Calculated properties

Calculations on Na-doped SnSe (10^18.8 cm⁻³) grown at 420 °C with an anion share of 1 with VASP (PBEsol with hybrid band edges) yield a log10 hole carrier concentration (cm-3) of 18.92, an acceptor ionization energy of 0.00163 eV, a log10 of the compensating charge concentration in cm⁻³ of 13.12 and a μ − μ_sat of -0.289 eV.
Calculations on Tl-doped SnS (10^18.75 cm⁻³) grown at 400 °C with an anion share of 1 with VASP (PBEsol with hybrid band edges) yield a log10 hole carrier concentration (cm-3) of 18.99 and a μ − μ_sat of -0.413 eV.
Calculations on PaPt2Sn (space group Fm-3m) with r2SCAN (remark: the magnetic order is undecided) yield a largest atomic magnetic moment of 0.26 μ_B, a magnetisation μ0M of 0.06 T, a magnitude of the spin polarisation of the Fermi-level density of states of 4 % and an energy by which FM order is favored over the best competing order of 3 meV per magnetic atom.
Calculations on La2Al4H (space group P-4m2) with r2SCAN yield a largest atomic magnetic moment of 0.07 μ_B, a magnetisation μ0M of 0.06 T and a magnitude of the spin polarisation of the Fermi-level density of states of 34 %.
With r2SCAN-D4, we obtain for MOF-74(Cd) with 2 out of 6 Cd atoms replaced by Mg and H on the aromatic rings a binding energy Eb of adsorbed PH3 of 80.4 kJ mol⁻¹, a volumetric mass density of 1.26 g cm⁻³ and a pore limiting diameter of 11 Å.
With HSE06, we obtain for Hg3O2Cl2 (space group P2_1/c) a calculated band gap of 1.34 eV.
With r2SCAN+rVV10, we obtain for CsSrPd3Sb3 (001) (space group Pmmm) a work function Φ of 1.72 eV.
Calculations on Pt2PdSi (space group I4/mcm) with r2SCAN yield an atomic volume of 14.7 Å3/atom.